{"formula": "two-atom system of uncharged V and Rb in free space", "case": "lowest potential curve found, separated-atom asymptote set to zero", "xc": "scalar-relativistic ωB97M-V", "remark": "not checked against measurements", "E_int at R = 1.2 Å [eV]": 55.46, "E_int at R = 1.3 Å [eV]": 37.18, "E_int at R = 1.4 Å [eV]": 25.06, "E_int at R = 1.5 Å [eV]": 16.87, "E_int at R = 1.6 Å [eV]": 11.32, "E_int at R = 1.8 Å [eV]": 5.058}
{"formula": "two-atom system of uncharged H and Pb in free space", "case": "lowest potential curve found, separated-atom asymptote set to zero", "xc": "scalar-relativistic PBE0", "remark": "not checked against measurements", "E_int at R = 0.07 Å [eV]": 8794.0, "E_int at R = 0.1 Å [eV]": 5002.0, "E_int at R = 0.125 Å [eV]": 3410.0, "E_int at R = 0.15 Å [eV]": 2428.4, "E_int at R = 0.2 Å [eV]": 1353.3, "E_int at R = 0.25 Å [eV]": 837.7}
{"formula": "two-atom system of uncharged Mg and Ga in free space", "case": "lowest potential curve found, separated-atom asymptote set to zero", "xc": "scalar-relativistic r²SCAN", "remark": "not checked against measurements", "E_int at R = 1.8 Å [eV]": 3.320, "E_int at R = 2 Å [eV]": 1.464, "E_int at R = 2.2 Å [eV]": 0.298, "E_int at R = 2.4 Å [eV]": -0.277, "E_int at R = 2.6 Å [eV]": -0.515}
{"formula": "isolated neutral In–In diatomic system", "case": "lowest potential curve found, separated-atom asymptote set to zero", "xc": "scalar-relativistic LDA", "remark": "not checked against measurements", "E_int at R = 2.4 Å [eV]": -1.314, "E_int at R = 2.6 Å [eV]": -1.639}
{"formula": "two-atom system of uncharged V and Ga in free space", "case": "lowest potential curve found, separated-atom asymptote set to zero", "xc": "scalar-relativistic r²SCAN", "remark": "not checked against measurements; r2SCAN's free V atom has a configuration that isn't the lowest in CCSD(T)", "E_int at R = 1.5 Å [eV]": 10.39, "E_int at R = 1.6 Å [eV]": 6.615, "E_int at R = 1.8 Å [eV]": 1.772, "E_int at R = 2 Å [eV]": -0.492, "E_int at R = 2.2 Å [eV]": -1.437}
{"formula": "two-atom system of uncharged Se and Pd in free space", "case": "lowest potential curve found, separated-atom asymptote set to zero", "xc": "scalar-relativistic PBE0", "remark": "not checked against measurements; the basis may hold a barely bound electron too tightly", "E_int at R = 0.35 Å [eV]": 6426.5}
{"formula": "two-atom system of uncharged Ca and As in free space", "case": "lowest potential curve found, separated-atom asymptote set to zero", "xc": "scalar-relativistic PBE0", "remark": "not checked against measurements", "E_int at R = 1.8 Å [eV]": 3.908, "E_int at R = 2 Å [eV]": 1.013, "E_int at R = 2.2 Å [eV]": -0.251, "E_int at R = 2.4 Å [eV]": -1.058}
{"formula": "two-atom system of uncharged Ca and Sr in free space", "case": "lowest potential curve found, separated-atom asymptote set to zero", "xc": "scalar-relativistic Hartree-Fock", "remark": "not checked against measurements", "E_int at R = 0.25 Å [eV]": 8228.9, "E_int at R = 0.3 Å [eV]": 5405.4, "E_int at R = 0.35 Å [eV]": 3772.7, "E_int at R = 0.4 Å [eV]": 2645.9, "E_int at R = 0.45 Å [eV]": 1873.8, "E_int at R = 0.5 Å [eV]": 1371.0}
{"formula": "two-atom system of uncharged Ti and Ba in free space", "case": "lowest potential curve found, separated-atom asymptote set to zero", "xc": "scalar-relativistic r²SCAN", "remark": "not checked against measurements", "E_int at R = 0.7 Å [eV]": 634.4, "E_int at R = 0.8 Å [eV]": 400.6, "E_int at R = 0.9 Å [eV]": 263.9}
{"formula": "two-atom system of uncharged Be and Tl in free space", "case": "lowest potential curve found, separated-atom asymptote set to zero", "xc": "scalar-relativistic MP2", "remark": "not checked against measurements; lacks spin-orbit coupling, which matters here", "E_int at R = 2.2 Å [eV]": -0.173, "E_int at R = 2.4 Å [eV]": -0.430}
{"formula": "two-atom system of uncharged Al and Y in free space", "case": "lowest potential curve found, separated-atom asymptote set to zero", "xc": "scalar-relativistic MP2", "remark": "not checked against measurements", "E_int at R = 0.6 Å [eV]": 584.0, "E_int at R = 0.7 Å [eV]": 351.0, "E_int at R = 0.8 Å [eV]": 227.8, "E_int at R = 0.9 Å [eV]": 155.7, "E_int at R = 1 Å [eV]": 107.5, "E_int at R = 1.1 Å [eV]": 74.13}
{"formula": "two-atom system of uncharged Ag and Re in free space", "case": "lowest potential curve found, separated-atom asymptote set to zero", "xc": "scalar-relativistic PBE0", "remark": "not checked against measurements", "E_int at R = 0.9 Å [eV]": 415.9, "E_int at R = 1 Å [eV]": 254.4}
{"formula": "two-atom system of uncharged Mn and Fe in free space", "case": "lowest potential curve found, separated-atom asymptote set to zero", "xc": "scalar-relativistic Hartree-Fock", "remark": "not checked against measurements", "E_int at R = 0.5 Å [eV]": 1094.1, "E_int at R = 0.6 Å [eV]": 553.3, "E_int at R = 0.7 Å [eV]": 300.6, "E_int at R = 0.8 Å [eV]": 174.8, "E_int at R = 0.9 Å [eV]": 105.9, "E_int at R = 1 Å [eV]": 66.56}
{"formula": "two-atom system of uncharged Br and La in free space", "case": "lowest potential curve found, separated-atom asymptote set to zero", "xc": "scalar-relativistic ωB97M-V", "remark": "not checked against measurements", "E_int at R = 1.3 Å [eV]": 77.57, "E_int at R = 1.4 Å [eV]": 52.67, "E_int at R = 1.5 Å [eV]": 35.56, "E_int at R = 1.6 Å [eV]": 23.28, "E_int at R = 1.8 Å [eV]": 8.210, "E_int at R = 2 Å [eV]": 0.845}
{"formula": "two-atom system of uncharged Ti and Br in free space", "case": "lowest potential curve found, separated-atom asymptote set to zero", "xc": "scalar-relativistic ωB97M-V", "remark": "not checked against measurements", "E_int at R = 2 Å [eV]": -2.275, "E_int at R = 2.2 Å [eV]": -3.362}
{"formula": "two-atom system of uncharged Kr and Xe in free space", "case": "lowest potential curve found, separated-atom asymptote set to zero", "xc": "scalar-relativistic Hartree-Fock", "remark": "the same calculation in r2SCAN missed its lab check on noble gases' repulsion below 80 eV", "E_int at R = 3.5 Å [eV]": 0.181, "E_int at R = 3.75 Å [eV]": 0.083}